Calculated properties

According to PBEsol ΔSCF on r²SCAN+rVV10 geometries, an Al atom (in C3H8AlO2; bonded to 2 O, and to 2 O of the surface) of the adsorbed product of the step O-AlMe(OiPr)* + H2O → O-Al(OH)(OiPr)* + CH4 (earlier: AlMe2(OiPr) monomer binds at O-H and loses Me as CH4) on hydroxylated hexagonal La2O3(0001) (10.0 OH/nm²) (adsorption density 0.83 nm⁻²) (remark: its lab check passed, but had no case like this; one of several forms of this termination; the surface is metastable, as it has a lower form; its calibration, in a metal, may not carry over; the product may have lower forms; a little less sure, as it converged slowly) has a binding energy Eb of the aluminum 2p3/2 level with respect to the vacuum level of the surface without adsorbates (calibrated to one measured line) of 77.06 eV.
According to PBEsol ΔSCF on r²SCAN+rVV10 geometries, an Al atom (bonded to 3 C, and to N of the surface) of intact adsorbed AlMe3 on Si(100)-(2×1) with every dimer capped by one NH2 and one H, the NH2 groups aligned on one side of the row (adsorption density 0.85 nm⁻²) (remark: its lab check passed, but had no case like this; its calibration, in a metal, may not carry over) has a binding energy Eb of the aluminum 2p3/2 level with respect to the vacuum level of the surface without adsorbates (calibrated to one measured line) of 76.14 eV.